Calculated properties

mBJ gives SnZrSi2O8 (space group I-4m2) (on the lattice of SnGeSi2O8) a computed band gap of 5.48 eV.
PET-OMat-S (machine-learned potential) predicts that MgMnTe2 (space group #115) has a bulk modulus of 37 GPa.